ZrSnS4, nanosheet
functional: DFT-PBE
mean nearest-neighbour (NN) spacing: 2.569 Å
vertical distance between the top and bottom atoms: 2.930 Å
cell parameter a: 3.674 Å
unit-cell parameter b: 6.468 Å
mean distance between the zirconium site and the 6 closest atoms: 2.587 Å

Ga2PBi [R3m], -3% strain along the [0001] axis, no transverse cell relaxation
functional: DFT-PBE
mean nearest-neighbour (NN) spacing: 2.466 Å
d_min(Ga–first shell): 2.347 Å
longest Ga bond length in the first coordination shell: 2.734 Å

RbAu3Se2 [P-3m1], +1.5% strain along the [0001] axis, no transverse cell relaxation
functional: DFT-PBE
mean nearest-neighbour (NN) spacing: 2.698 Å
d_min(Se–first shell): 2.474 Å
longest Se bond length in the first coordination shell: 2.474 Å

GaAl5N6 [P3m1], cell parameters taken from InAl5N6
functional: DFT-PBEsol
mean nearest-neighbour (NN) spacing: 1.935 Å
mean distance between the gallium site and the 4 closest atoms: 1.970 Å

ZrVSe2Te2, nanosheet
functional: DFT-PBEsol
mean nearest-neighbour (NN) spacing: 2.604 Å
vertical distance between the top and bottom atoms: 3.439 Å
cell parameter a: 3.624 Å
unit-cell parameter b: 6.280 Å
mean distance between the vanadium site and the 6 closest atoms: 2.626 Å

Pb6OSe5 [C2/m], cell parameters taken from Pb6OS5
functional: DFT-PBE
mean nearest-neighbour (NN) spacing: 2.833 Å
mean distance between the selenium site and the 6 closest atoms: 3.006 Å

TaCu [Cmmm], cell parameters taken from TaAg
functional: DFT-PBE
mean nearest-neighbour (NN) spacing: 2.760 Å
mean distance between the copper site and the 14 closest atoms: 3.046 Å

Al2SbBr [P-6m2], cell parameters taken from Ga2SbBr
functional: rev-vdW-DF2
mean nearest-neighbour (NN) spacing: 2.718 Å
mean first-shell distance at the Al site: 2.739 Å

Ge5Sn3 [P3m1], -3.6% strain along the [0001] axis, no transverse cell relaxation
functional: DFT-PBE
mean nearest-neighbour (NN) spacing: 2.543 Å
d_min(Sn–first shell): 2.615 Å
longest Sn bond length in the first coordination shell: 2.809 Å

MnFe2Ir4Ni5 [Pmmm], cell parameters taken from MnFe2Co4Ni5
functional: DFT-PBEsol
mean nearest-neighbour (NN) spacing: 2.430 Å
mean distance between the iridium site and the 12 closest atoms: 2.473 Å

W7Co [C2/m], cell parameters taken from W7Mo
functional: DFT-r2SCAN
mean nearest-neighbour (NN) spacing: 2.726 Å
mean distance between the cobalt site and the 8 closest atoms: 2.748 Å

In3O4Cl [P4/mmm], cell parameters taken from Y3O4Cl
functional: DFT-PBEsol
mean nearest-neighbour (NN) spacing: 2.305 Å
mean first-shell distance at the In site: 2.218 Å